When Ce2CrIrO2P2 (space group No. 115) is calculated with r2SCAN, the Ce 5d PDOS at EF (states/eV/Ce atom) is 0.14, the Ce 4f PDOS at EF (states/eV/Ce atom) is 1.95, the Cr 3d PDOS at EF (states/eV/Cr atom) is 0.35, the Ir 5d PDOS at EF (states/eV/Ir atom) is 0.39, the P 3p PDOS at EF (states/eV/P atom) is 0.16 and the O 2p PDOS at EF (states/eV/O atom) is 0.038.
When Sc2Pt3AuSi4 (space group P-4m2) is calculated with r2SCAN, the Si 3p PDOS per atom integrated over occupied states is 3.0 and the occupied Si 3p band centre relative to EF is -4.49 eV.
When Fe3In2Y12 (space group No. 139) is calculated with r2SCAN, the E_form is -0.15 eV per atom.
When Au3Ca2Ga (space group No. 25) is calculated with r2SCAN, the unscreened plasma energy of the conduction electrons is 4.96 eV, the minimum principal-axis bare plasma energy ħω_p,min is 4.29 eV, the position of the lowest plasmon resonance is 11.18 eV, the negative of the ratio of the real to the imaginary part of the permittivity at 633 nm is 0.82, the total solar absorptance of an opaque surface is 33 % and the T_lum (film thickness 10 nm) is 44 %.
When C2H10Ga2Ge4N2O12 (space group No. 2) is calculated with r2SCAN+rVV10, the C 2p PDOS per atom integrated over occupied states is 2.9, the centre of gravity of the occupied C 2p states with respect to the top of the valence band is -4.22 eV, the O 2p PDOS per atom integrated over occupied states is 5.0 and the centre of gravity of the occupied O 2p states with respect to the top of the valence band is -1.75 eV.
When CsRb2IrF6 (space group Pmmn) is calculated with r2SCAN, the size of the Rb NMR quadrupolar coupling CQ is 13.8 MHz and the highest Rb NQR frequency is 7.05 MHz.
When La7Ni2Te2 (space group Imm2) is calculated with r2SCAN, the nearest-neighbour bond length d(La–Ni) is 2.87 Å and the nearest-neighbour bond length d(La–Te) is 3.32 Å.
When PuSb2 (space group Cmce) is calculated with r2SCAN+rVV10, the DOS(EF) is 0.46 per eV per atom.